{"compound": "Mg2MnI4Br2", "space_group": "C2/m, No. 12", "method": "r2SCAN+rVV10", "mean I–neighbor distance (3 nearest neighbors) [Å]": 2.902, "mean Br–neighbor distance (3 nearest neighbors) [Å]": 2.705}